Calculated properties

| Compound | Space group | Case | Theory | Remark | Result |
|---|---|---|---|---|---|
| wurtzite gallium mononitride | P63mc | nearest-neighbor Sn_Ga–Al_Ga pair | DFT-r2SCAN | - | minimum computed energy of the pair at 4.5 Å relative to the pair at its shortest separation (total charge +1) 0.00 eV |
| baddeleyite-type hafnium(IV) oxide | - | nearest-neighbor V_Hf–Zr_Hf pair | DFT-r2SCAN | Zr_Hf–v_Hf(-4) may not be converged | minimum computed energy of the pair at 4.54 Å relative to the pair at its shortest separation (total charge -4) 0.15 eV |
| 3C-SiC | F-43m | O on C's site next to O on C's site | DFT-r2SCAN | - | minimum computed energy of the pair at 4.36 Å relative to the pair at its shortest separation (total charge +4) -0.40 eV |
| beta-Si3N4 | P63/m | Ge on Si's site next to Hf on Si's site | DFT-r2SCAN | - | minimum computed energy of the pair at 3.89 Å relative to the pair at its shortest separation (total charge 0) -0.13 eV |
| bixbyite In2O3 | Ia-3 | F on O's site next to Ge on In's site | DFT-r2SCAN | - | minimum computed energy of the pair at 3.83 Å relative to the pair at its shortest separation (total charge +2) 0.32 eV; minimum computed energy of the pair at 4.03 Å relative to the pair at its shortest separation (total charge +2) 0.30 eV; minimum computed energy of the pair at 4.28 Å relative to the pair at its shortest separation (total charge +2) 0.27 eV; minimum computed energy of the pair at 4.3 Å relative to the pair at its shortest separation (total charge +2) 0.25 eV; minimum computed energy of the pair at 4.31 Å relative to the pair at its shortest separation (total charge +2) 0.31 eV; minimum computed energy of the pair at 4.34 Å relative to the pair at its shortest separation (total charge +2) 0.32 eV |
| zincblende gallium monoarsenide | F-43m | nearest-neighbor Te_As–Sn_Ga pair | DFT-r2SCAN | - | minimum computed energy of the pair at 4.7 Å relative to the pair at its shortest separation (total charge +2) -0.24 eV |
| monoclinic ZrO2 | P21/c | Ge on Zr's site next to Ti on Zr's site | DFT-r2SCAN | - | minimum computed energy of the pair at 4.56 Å relative to the pair at its shortest separation (total charge 0) 0.16 eV |